Computed values

interstitial C near the interface of nitrided SiO2 on 4H-SiC(11-20), 5.3 Å into the amorphous SiO2 from interface 2, bonded to 1 O + 1 Si at charge +2, bonded to 1 O + 2 Si at charge -1 | r²SCAN (remark: one site in one model; shallow levels aren't counted; includes a wider rearrangement of the stack) | stable charge across the gap of 4H-SiC: 0.00 e